Calculated properties

Within PBEsol, orthorhombic EuAgCuGe₂ in F222, no. 22 is found to have a lattice constant a of 5.936 Å, a lattice constant b of 5.956 Å, a lattice constant c of 10.51 Å, a density of 8.380 g/cm³, a mean distance to the nearest neighbour of 2.632 Å and a mean distance from Eu to its 16 nearest neighbours of 3.290 Å. Neutral In(Al) in tetragonal Ti₂Pd₂Au₂InAl in P-4m2, no. 115 (32-site supercell) was studied in r2SCAN+SOC, where its density of states within about 0.4 eV of the Fermi level equals 0.543 states/eV per atom.